When a neutral missing S atom (site 1 of 2) in potassium cadmium tin sulfide (K₂CdSnS₄) (C2) (32-atom cell) is calculated with HSE06, the calculated widest gap in the density of states around EF is 2.646 eV and the calculated E_LUMO − E_HOMO is 2.646 eV. Measurements on undoped K2CdSnS4 (monoclinic) find a band gap of 2.2 eV.
When a neutral missing Na atom (6-fold site) in Na₂CaP₂O₇ (P-1) (48-atom cell) is calculated with HISS, the calculated widest gap in the density of states around EF is 7.290 eV, the calculated E_LUMO − E_HOMO is 0.129 eV, the total spin magnetic moment of the cell is 1 μB and the maximum local spin moment is 0.318 μB.
When a neutral missing I atom (next to 2 Ca and 1 Cd) in calcium cadmium iodide (Ca₂CdI₆) (C2/m) (27-atom cell) is calculated with r2SCAN0 (remark: doubtful), the calculated widest gap in the density of states around EF is 1.839 eV.
We ran optB88-vdW on a substitutional Sb impurity at the Pb site (next to 6 S) in MgPb₃S₂Se₂ (R3m) (1 in 12) and found that its calculated widest gap in the density of states around EF is 0.364 eV and its calculated E_LUMO − E_HOMO is 0.000 eV.